- wurtzite AlN, Ba-for-Al substitution, 1E20 defects/cc, defect charge -1, free-carrier scattering off: HSE06 (partly with r2SCAN force constants) + T-matrix and Boltzmann transport (remark: the same calculation in r2SCAN missed its lab check on dopants that give free carriers; from a small supercell, whose images affect the defect strongly) average phonon-defect relaxation rate 1/τ at 2 THz, mass mismatch only 3.0 ns⁻¹, average phonon-defect relaxation rate 1/τ at 3 THz, mass mismatch only 32 ns⁻¹, average phonon-defect relaxation rate 1/τ at 4 THz, mass mismatch only 320 ns⁻¹, average phonon-defect relaxation rate 1/τ at 6 THz, mass mismatch only 120 ns⁻¹, average phonon-defect relaxation rate 1/τ at 8 THz, mass mismatch only 59 ns⁻¹, average phonon-defect relaxation rate 1/τ at 12 THz, mass mismatch only 72 ns⁻¹
- adsorbed Si2H6 on unpassivated Si(100) with a p(2×2) buckled-dimer reconstruction, coverage 0.85 per nm², reacted: split into 2 × SiH3 (on Si), 1 Si-Si bond opened: ωB97M-V//r2SCAN+rVV10 (remark: the same calculation in r2SCAN+rVV10 missed its lab check; other products may be lower) ΔE_ads, reactive, from the gas phase (exothermic < 0) -2.68 eV
- a-SiO2 slab with 4.1 surface OH per nm², reaction [C2F3O2]* + MoO2Cl2 → Cl* + [C2F3O2]MoO2Cl at a full inhibitor layer of CF3COOH (bound by CF3COOH + OH* → C2O2F3* + H2O; 3.4 per nm²), 1.45 nm² surface unit cell: optB88-vdW//r2SCAN+rVV10 (remark: not checked against measurements; one patch of a glass that a learned potential made; the slab has a lower form) apparent barrier (transition state vs. separated reactants) 1.17 eV, ΔE‡ (from the adsorbed state) 1.71 eV, adsorbed-product state energy with respect to the isolated reactants -0.15 eV, overall reaction energy, separated reactants to separated products 0.75 eV
- bare Cu(111) slab, reaction Hf(NMe2)4 → C8H23HfN4* + H* (by C-H scission; Hf(NMe2)4 = tetrakis(dimethylamido)hafnium) at a full inhibitor layer of methanethiol (bound by MeSH → CH3S* + ½ H2; 6.1 per nm²), less one molecule per cell,, in-plane cell area 1.48 nm², pressure of the gas 10 Pa: transition-state theory on optB88-vdW//r2SCAN+rVV10 (remark: not checked against measurements; a product has no bond to the surface, and might desorb; the inhibitors move aside, over an unknown barrier; with estimated vibrations) base-10 logarithm of the reverse rate coefficient in s⁻¹ at 250 °C 11.4
- MoBr4 adsorbed on Si-terminated tetragonal MoSi2(112): rev-vdW-DF2 adsorption zero-point energy difference, adsorbed minus free state 0.01 eV, net adsorbate charge (Bader partitioning of the electron density) -1.05 e, work function change upon adsorption at one adsorbate per 1.24 nm² 0.33 eV, upper end of the adsorbate's harmonic vibrational spectrum 236 cm^-1
- freestanding ZrO2 membrane with (001) faces and 6 cation layers, derived from the polar oIII polymorph (Pca2_1), polar c direction, ε∥ = -1.5% (biaxial), both faces bare, their signs taken from the polarization as cut: r2SCAN+rVV10 (remark: not checked against measurements; the film left that phase as it relaxed, and what it became depends on the search) mean bond length of oxygen with 2 cation neighbours on the positively polarised face 2.03 Å, ⟨q_Bader⟩ of O_2c at the positive polar surface -1.27 e, mean bond length of oxygen with 4 cation neighbours on the positively polarised face 2.26 Å, ⟨q_Bader⟩ of O_4c at the positive polar surface -1.34 e
- intralayer Cr interstitial in free-standing monolayer 2H-MoTe2: dielectric-dependent range-separated hybrid r2SCAN (remark: the defect holds the carrier little better than the perfect sheet does; such values missed their lab check) charge-state transition level (−2/−1) referenced to the VBM 2.29 eV, charge-state transition level (−2/−1) under the CBM -0.39 eV, CTL (-1/-2) w.r.t. vacuum -3.11 eV
- dissociative electron attachment to gas-phase BHBr yielding BH⁻ + Br: r2SCAN-D4//ωB97X-D3(BJ) (remark: not checked against measurements) Eth (thermochemical, 0 K) 3.69 eV
- rearranged form of bare monoclinic HfO2(001), after replacing 11.4 O per nm² by S, surface unit cell of 1.05 nm²: r2SCAN+rVV10 (remark: a rebuilt layer, which a real surface needn't reach) change in the vacuum level from the unmodified surface, with potentials aligned deep in the slab 0.39 eV
- periclase (MgO), C-for-O substitution, q = +4, C relaxed into a vacancy–C_i-like complex, phonon–electron scattering omitted, n_def = 1 × 10^20 cm^-3: r2SCAN + T-matrix and Boltzmann transport (remark: this method missed its lab check on dopants that give free carriers; the defect's scattering is probably a little low) lattice thermal conductivity at 300 K with defect scattering from force-constant changes only 32.5 W/mK
- dissociative (e,2e) reaction of gas-phase HCHO leading to neutral HCO and the H⁺ ion: B2GP-PLYP-D3(BJ)//ωB97X-D3(BJ) (remark: not checked against measurements) Eth (thermochemical, 0 K) 17.20 eV
- Zn-substituted rutile TiO2 (16-f.u. supercell, 1 Zn_Ti, 1 oxygen vacancy), most stable configuration found, cell and ions fully relaxed, Cm symmetry, ideal rutile axes (a ≤ b): LDA (remark: not checked against measurements; undoped rutile TiO2 comes out much too soft; includes local shifts around the defects) mean polar displacement Δ_Ti along a 0.021 Å, average polar shift of Ti in the b direction 0.021 Å, mean Ti polar displacement along the c axis 0.040 Å
- β-Si3N4(0001) with 6.0 OH and 6.0 NH per nm², carrying the product of Mo(CO)6 → Mo(CO)5* + CO, H2 adsorbed, 1.50 nm² surface unit cell: HSE06-D3(BJ)//r2SCAN+rVV10 (remark: not checked against measurements; the slab has a lower form) energy of molecular adsorption, with negative values meaning bound -0.10 eV
- adsorbed-state conversion of Hf(NH2)I4 into Hf(HI)(NH)I3 on (100)-oriented HfN with hafnium/nitrogen surface termination: optB88-vdW//rev-vdW-DF2 (remark: the same calculation in rev-vdW-DF2 missed its lab check; the program warned about an electronic state) activation barrier relative to the adsorbed reactant 1.58 eV
- reactant complex of the gas-phase reaction Al(CH3CH(CH3)O)(CH3)2 + SiH(OSiH3)3 → Al(Si(OSiH3)3)(CH3CH(CH3)O)(CH3) + CH4, singlet; second reactant: a molecular model of a hydride; surface modeled: silica: ωB97X-D3(BJ) Al–C distance (bond broken in the reaction) 1.95 Å, MBO of the Al–C bond that breaks in the reaction 1.15, H–Si distance (bond broken in the reaction) 1.47 Å, MBO of the H–Si bond that breaks in the reaction 0.97, separation of the aluminum and silicon atoms between which the reaction forms a bond 3.24 Å, Mayer bond order (MBO) of the Al–Si bond created during the reaction 0.00
- O adatom on Si-terminated CoSi2(111): optB88-vdW//rev-vdW-DF2 (remark: the same calculation in rev-vdW-DF2 missed its lab check) E_form using H2O gas and H2 gas as references -0.24 eV